optB88-vdW gives Pd4AuAgSn4 in Pm (+3% shear strain between [100] and [010]) a near-Fermi-level density of states (DOS, window half-width ≈ 0.2 eV) of 0.342 states/eV per atom.
DFT (PBE) gives Co2NiSi6 in I4/mmm, No. 139 (under biaxial strain of +1.6% in the (110) plane) a near-Fermi-level density of states (DOS, window half-width ≈ 0.2 eV) of 0.263 states/eV per atom, an E_strained − E_unstrained of 4.192 meV atom⁻¹ and an average in-plane stress (tensile positive) of 3.254 GPa.
DFT (PBE) predicts that TiMo2Si2C5 in R3m, No. 160 (+4.5% strain along the [1-100] axis, no transverse cell relaxation) has a near-Fermi-level density of states (DOS, window half-width ≈ 0.2 eV) of 0.427 states/eV per atom, an E_strained − E_unstrained of 22.51 meV atom⁻¹ and a uniaxial stress (+ tensile, − compressive) of 13.17 GPa.
SCAN gives B2NAs in R3m, No. 160 a near-Fermi-level density of states (DOS, window half-width ≈ 0.2 eV) of 0.024 states/eV per atom.
DFT (PBE) predicts that IrPtSi2 in Pmn21 (+3% shear strain between [010] and [100]) has a near-Fermi-level density of states (DOS, window half-width ≈ 0.2 eV) of 0.129 states/eV per atom.
DFT (PBEsol) gives RuCoNi2 in R-3m, No. 166 (in the unit cell of FeCoNi2) a near-Fermi-level density of states (DOS, window half-width ≈ 0.2 eV) of 1.261 states/eV per atom, an average Fermi velocity of 3.024 10⁵ m/s, a degree of spin polarisation around EF of -32.50 %, a highest spin magnetic moment among all atomic sites of 1.587 μ_B, a direction-averaged Drude plasma frequency of 6.673 eV and a bare in-plane plasma frequency ωp,ab of 7.378 eV.
DFT (PBEsol) predicts that Mn2Co2N in Cmmm, No. 65 (ε_[100] = +0.5%, uniaxial) has a near-Fermi-level density of states (DOS, window half-width ≈ 0.2 eV) of 0.751 states/eV per atom, a degree of spin polarisation around EF of 21.59 %, a highest spin magnetic moment among all atomic sites of 2.529 μ_B, an E_strained − E_unstrained of 0.144 meV atom⁻¹ and a uniaxial stress (+ tensile, − compressive) of 0.692 GPa.
PBE+D3(BJ) predicts that WReS4 in P-6m2, No. 187 has a near-Fermi-level density of states (DOS, window half-width ≈ 0.2 eV) of 0.598 states/eV per atom.
DFT (PBE) gives MnO in P42/mmc, No. 131 (remark: not the ground state) a near-Fermi-level density of states (DOS, window half-width ≈ 0.2 eV) of 0.522 states/eV per atom, an average Fermi velocity of 2.887 10⁵ m/s, a degree of spin polarisation around EF of 15.89 % and a highest spin magnetic moment among all atomic sites of 2.992 μ_B. Experimentally, MnO (Fm-3m) has an ordered moment of 5 μB (for Mn, neutron diffraction).
DFT (PBEsol) gives CoNi2Ge6 in I4/mmm, No. 139 (in the unit cell of CoNi2Si6) a near-Fermi-level density of states (DOS, window half-width ≈ 0.2 eV) of 0.240 states/eV per atom.
vdW-DF-cx gives TaMoS4 in P-6m2 (+1.2% biaxial strain in the (0001) plane) a near-Fermi-level density of states (DOS, window half-width ≈ 0.2 eV) of 0.397 states/eV per atom.
DFT (PBEsol) gives L1₁-ordered PtCu (remark: doubtful) a near-Fermi-level density of states (DOS, window half-width ≈ 0.2 eV) of 0.450 states/eV per atom.
DFT (PBEsol) predicts that TiNbCo6 in P4/mmm (-0.75% biaxial strain in the (001) plane) has a near-Fermi-level density of states (DOS, window half-width ≈ 0.2 eV) of 1.117 states/eV per atom, an E_strained − E_unstrained of 1.513 meV atom⁻¹ and an average in-plane stress (tensile positive) of -2.673 GPa.
RPBE predicts that Sr2Ti2Sb2OF2 in I4/mmm, No. 139 (under biaxial strain of +0.5% in the (001) plane) has a near-Fermi-level density of states (DOS, window half-width ≈ 0.2 eV) of 0.417 states/eV per atom, an E_strained − E_unstrained of 0.453 meV atom⁻¹ and an average in-plane stress (tensile positive) of 0.703 GPa.
DFT (PBEsol) predicts that Mn6In2CN in P4/mmm, No. 123 has a near-Fermi-level density of states (DOS, window half-width ≈ 0.2 eV) of 0.809 states/eV per atom, a degree of spin polarisation around EF of -27.50 % and a highest spin magnetic moment among all atomic sites of 1.237 μ_B.
DFT-LDA predicts that NaZnSb in P4/nmm has a near-Fermi-level density of states (DOS, window half-width ≈ 0.2 eV) of 0.104 states/eV per atom.